Computed values

Within r2SCAN, the (100) face of SrMgAs2O7 [No. 14] is found to have a surface energy of 0.76 J/m².
KCuZrS3 [Cmcm] was studied in r2SCAN+rVV10, where its magnetic moment per atom equals 0.00 μ_B/atom.
Ba6La2Ga4O15 [No. 9] was studied in r2SCAN, where its shear modulus equals 41 GPa and its elastic modulus equals 107 GPa.
Within a search for hops corrected in HSE06 (with a learned potential, which alone relaxed some or all structures), Gd3FeO6 [No. 36] (ion: Cu, by: interstitial, directions: 1) is found to have an Em (Cu_i, lowest-barrier path, HSE06) of 0.5 eV.
Within r2SCAN, Zr2NiAs [No. 11] is found to have a ΔEf of -0.94 eV/atom.
The (001) face of zirconium germanate [No. 88] was studied in the study of adsorption in HSE06 (starting from r2SCAN's structures), where its H2O adsorption energy (HSE06) equals -0.81 eV, its NH3 adsorption energy (HSE06) equals -0.89 eV and its H2O adsorption energy minus NH3 adsorption energy with the HSE06 hybrid functional equals 0.08 eV.
Within r2SCAN, the (0001) surface of 1T-MnSe2 [P-3m1] is found to have a work function φ of 5.38 eV.
Ag16Be8Sn8OTe32 [No. 8] (treated as non-magnetic) was studied in r2SCAN+rVV10, where its ΔEf equals -0.19 eV/atom.
kesterite-type copper zinc tin sulfide was studied in derived from HSE06, and from the study of doping limits (r2SCAN, against HSE06's band edges), where its Fermi energy range ΔEF between the two doping limits equals 0.63 eV.
Within r2SCAN, ScMnAl4 [No. 139] is found to have a volumetric mass density of 3.59 g/cc, an E_compound − E_competing phases of 11 meV atom⁻¹, a cohesion energy of 4.02 eV/atom and a density of states at the Fermi level of 0.32 per eV per atom.
Within r2SCAN, the (041) face of TmAuAl2 [No. 63] is found to have a work function φ of 3.90 eV.
The (110) face of niobium-germanium [No. 86] was studied in r2SCAN, where its work function φ equals 3.69 eV.
Within r2SCAN, the (01-18) face of Cu8GaAl7O16 [No. 166] is found to have a surface energy of 1.74 J/m².
MgHf2 [No. 139] was studied in r2SCAN, where its magnetic moment per atom equals 0.00 μ_B/atom.
LuAsSe [Pnma] was studied in r2SCAN, where its shear modulus equals 55 GPa and its elastic modulus equals 135 GPa.
Interstitial F in Cu7Ag [Pmmm] was studied in BEEF-vdW, where its volume occupied by a single inserted F atom equals 17.3 Å3 and its change in the cell's net magnetic moment due to a single fluorine interstitial equals 0.00 μ_B.